[MACE-MPA-0+D3(BJ) (machine-learned potential)] KLaAu₄O₈ in I4̄: ΔH_f = -1.1 eV atom⁻¹